First-principles data

HSE06 predicts that a tellurium-for-selenium substitution in ZnMgSe2 [P-4m2, tetragonal] (ordered alloy, chemical potentials referenced to the elemental phases) (remark: not checked against measurements) has an E_form (EF at midgap) of 0.88 eV, a stable charge state q at midgap EF of 0.00 e, a formation energy at the VBM for charge state +2 of 0.80 eV and a formation energy at the VBM for charge state 0 of 0.88 eV.